Computed values

1. Al2O3 (No. 58), P incorporated on the O sublattice (P_O) (2-fold site), dopant: P, 16.7%: r2SCAN+rVV10 computed gap between the highest occupied and lowest unoccupied levels 0.000 eV
2. Bi4Sb2Te9 (No. 12): PBE+D3(BJ) volume 33 Å³/atom
3. AgCuNiSn (Pmn21): SevenNet-l3i5 (machine-learned potential) Hill-averaged shear modulus GH 26.45 GPa, Hill-averaged Young's modulus 73.41 GPa
4. Cu2GeSe4 (I-42m), (101) surface, 14.3 Å film: LDA average DOS within approximately ±0.2 eV of the Fermi level 0.656 states/eV per atom